Computed values

Crystal; Symmetry; Theory; Refractive index at 589 nm (nearly perpendicular to the bc plane); Refractive index at 589 nm (along b); Refractive index at 589 nm (at 3° from c)
CaInNbO5; C2/c, no. 15; r2SCAN shifted to the HSE06 gap; 2.00; 2.01; 2.04